- amorphous InGaZnO4, O atom (bonded to 1 In, 1 Ga and 2 Zn; 3.26 Å from the defect) at an O vacancy holding one H (charge +1; as H on metal; the missing O was bonded to 1 In, 1 Ga and 1 Zn; nearest metals Ga at 2.0 Å, In at 2.3 Å, Zn at 2.5 Å, Ga at 2.8 Å and Ga at 3.2 Å): r2SCAN (remark: not checked against measurements; a learned potential made the glass; without the cell's charged background, about 0.2 eV higher per unit of positive charge; with the core hole its sign may differ) initial-state O 1s core-level binding energy shift relative to the O average in the defect-free film 0.10 eV, O 1s binding energy shift in the initial-state approximation, relative to the same atom without the defect 0.15 eV
- amorphous indium gallium zinc oxide with an atomic ratio of In:Ga:Zn = 1:1:2, O atom (bonded to 4 Zn; 2.58 Å from the defect) at an O vacancy holding two H (charge 0; as two H on metals; the missing O was bonded to 2 In and 2 Zn; nearest metals Zn at 2.1 Å, Zn at 2.2 Å, In at 2.2 Å, In at 2.5 Å and Zn at 3.5 Å): r2SCAN (remark: not checked against measurements; a learned potential made the glass; with the core hole its sign may differ) initial-state O 1s core-level binding energy shift relative to the O average in the defect-free film 0.13 eV, O 1s binding energy shift in the initial-state approximation, relative to the same atom without the defect 0.04 eV
- amorphous indium gallium zinc oxide with an atomic ratio of In:Ga:Zn = 1:2:1, O atom (bonded to 2 In and 1 Ga; 3.45 Å from the defect) at an O vacancy holding one H (charge +1; as H on metal; the missing O was bonded to 1 In and 2 Ga; nearest metals Ga at 1.8 Å, In at 1.9 Å, Ga at 2.2 Å, Ga at 3.6 Å and Ga at 3.7 Å): r2SCAN (remark: not checked against measurements; a learned potential made the glass; includes a lasting rearrangement of the glass; without the cell's charged background, about 0.2 eV higher per unit of positive charge; with the core hole its sign may differ) initial-state O 1s core-level binding energy shift relative to the O average in the defect-free film -0.75 eV, O 1s binding energy shift in the initial-state approximation, relative to the same atom without the defect -0.10 eV
- amorphous indium-zinc oxide (1:3 In:Zn), O atom (bonded to 1 In and 3 Zn; 3.71 Å from the defect) at interstitial H (charge -1; as a hydroxyl; nearest metals Zn at 2.3 Å, Zn at 2.5 Å, Zn at 2.6 Å, In at 2.7 Å and Zn at 3.0 Å): r2SCAN (remark: not checked against measurements; a learned potential made the glass; it may ionize in a larger cell; metals trap two of the electrons, and in HSE06 such forms are almost never as stable as charge +1; without the cell's charged background, about 0.2 eV higher per unit of positive charge; with the core hole its sign may differ) initial-state O 1s core-level binding energy shift relative to the O average in the defect-free film 0.18 eV, O 1s binding energy shift in the initial-state approximation, relative to the same atom without the defect -0.24 eV
- amorphous indium gallium zinc oxide with an atomic ratio of In:Ga:Zn = 2:1:1, O atom (bonded to 2 In and 2 Zn; 3.72 Å from the defect) at an O vacancy holding two H (charge +2; as one H on metal and a hydroxyl; the missing O was bonded to 4 In; nearest metals In at 2.0 Å, In at 2.3 Å, In at 2.4 Å, In at 2.7 Å and In at 3.6 Å): r2SCAN (remark: not checked against measurements; a learned potential made the glass; without the cell's charged background, about 0.2 eV higher per unit of positive charge; with the core hole its sign may differ) initial-state O 1s core-level binding energy shift relative to the O average in the defect-free film 0.33 eV, O 1s binding energy shift in the initial-state approximation, relative to the same atom without the defect 0.13 eV
- amorphous indium gallium zinc oxide with an atomic ratio of In:Ga:Zn = 10:1:1, O atom (bonded to 3 In; 3.88 Å from the defect) at interstitial H (charge +1; as a hydroxyl; nearest metals In at 2.5 Å, In at 2.6 Å, In at 2.6 Å, In at 2.9 Å and In at 3.1 Å): r2SCAN (remark: not checked against measurements; a learned potential made the glass; without the cell's charged background, about 0.2 eV higher per unit of positive charge; with the core hole its sign may differ) initial-state O 1s core-level binding energy shift relative to the O average in the defect-free film -0.56 eV, O 1s binding energy shift in the initial-state approximation, relative to the same atom without the defect -0.02 eV
- amorphous In-Ga-Zn oxide (In:Ga:Zn = 3:1:2), O atom (bonded to 2 In and 2 Zn; to 1 In and 3 Zn without the defect; 3.42 Å from the defect) at interstitial H (charge +1; as a hydroxyl; nearest metals Zn at 2.5 Å, Ga at 2.5 Å, In at 2.6 Å, In at 2.8 Å and In at 2.9 Å): r2SCAN (remark: not checked against measurements; a learned potential made the glass; without the cell's charged background, about 0.2 eV higher per unit of positive charge; with the core hole its sign may differ) initial-state O 1s core-level binding energy shift relative to the O average in the defect-free film -0.15 eV, O 1s binding energy shift in the initial-state approximation, relative to the same atom without the defect 0.59 eV
- amorphous indium gallium zinc oxide with an atomic ratio of In:Ga:Zn = 1:1:4, O atom (bonded to 2 Ga and 1 Zn; 2.77 Å from the defect) at an O vacancy holding one H (charge -1; as H on metal; the missing O was bonded to 1 In, 1 Ga and 2 Zn; nearest metals Zn at 1.6 Å, In at 1.6 Å, Zn at 2.1 Å, Zn at 2.4 Å and Ga at 2.9 Å): r2SCAN (remark: not checked against measurements; a learned potential made the glass; it may ionize in a larger cell; metals trap two of the electrons, and in HSE06 such forms are almost never as stable as charge +1; without the cell's charged background, about 0.2 eV higher per unit of positive charge; with the core hole its sign may differ) initial-state O 1s core-level binding energy shift relative to the O average in the defect-free film 0.05 eV, O 1s binding energy shift in the initial-state approximation, relative to the same atom without the defect 0.04 eV
- amorphous indium-zinc oxide (1:1 In:Zn), O atom (bonded to 2 In and 2 Zn; 2.98 Å from the defect) at an O vacancy (charge 0; the missing O was bonded to 2 In and 1 Zn; nearest metals In at 1.7 Å, Zn at 1.7 Å, In at 1.8 Å, Zn at 3.4 Å and Zn at 3.5 Å): r2SCAN (remark: not checked against measurements; a learned potential made the glass; with the core hole its sign may differ) initial-state O 1s core-level binding energy shift relative to the O average in the defect-free film -0.18 eV, O 1s binding energy shift in the initial-state approximation, relative to the same atom without the defect 0.11 eV
- amorphous indium-gallium oxide (1:5 In:Ga), O atom (bonded to 3 Ga; 3.27 Å from the defect) at an O vacancy (charge 0; the missing O was bonded to 3 Ga; nearest metals Ga at 1.5 Å, Ga at 1.6 Å, Ga at 2.3 Å, In at 3.1 Å and Ga at 3.4 Å): r2SCAN (remark: not checked against measurements; a learned potential made the glass; with the core hole its sign may differ) initial-state O 1s core-level binding energy shift relative to the O average in the defect-free film 0.16 eV, O 1s binding energy shift in the initial-state approximation, relative to the same atom without the defect -0.20 eV
- amorphous indium gallium zinc oxide with an atomic ratio of In:Ga:Zn = 2:1:3, O atom (bonded to 1 In, 1 Ga and 2 Zn; 2.80 Å from the defect) at interstitial H (charge -1; as H on metal; nearest metals Zn at 1.6 Å, Zn at 1.9 Å, Zn at 2.8 Å, Zn at 3.0 Å and In at 3.1 Å): r2SCAN (remark: not checked against measurements; a learned potential made the glass; the structure isn't a minimum in HSE06; usually not the lowest form at this charge; without the cell's charged background, about 0.2 eV higher per unit of positive charge; with the core hole its sign may differ) initial-state O 1s core-level binding energy shift relative to the O average in the defect-free film 0.56 eV, O 1s binding energy shift in the initial-state approximation, relative to the same atom without the defect -0.16 eV
- amorphous indium-gallium oxide (2:1 In:Ga), O atom (bonded to 3 In and 1 Ga; 3.69 Å from the defect) at an O vacancy holding two H (charge +2; as one H on metal and a hydroxyl; the missing O was bonded to 4 In; nearest metals In at 2.1 Å, In at 2.2 Å, In at 2.3 Å, In at 2.6 Å and In at 3.6 Å): r2SCAN (remark: not checked against measurements; a learned potential made the glass; without the cell's charged background, about 0.2 eV higher per unit of positive charge; with the core hole its sign may differ) initial-state O 1s core-level binding energy shift relative to the O average in the defect-free film 0.34 eV, O 1s binding energy shift in the initial-state approximation, relative to the same atom without the defect 0.26 eV